monoclinic AlNbO₄, Ta_Nb, site fraction 1/6 by HSE => computed maximum bandgap in the neighbourhood of the Fermi energy 5.162 eV, computed gap between the highest occupied and lowest unoccupied levels 5.162 eV